Within DFT (PBEsol), Fe4ZnGa3Al4 (space group Imm2) is found to have a mean interatomic distance between zinc and its 14 nearest neighbouring atoms of 2.713 Å.

Within DFT (r2SCAN), La6Al3ZnCd2 (space group Cmmm, orthorhombic) is found to have a mean interatomic distance between zinc and its 14 nearest neighbouring atoms of 3.571 Å.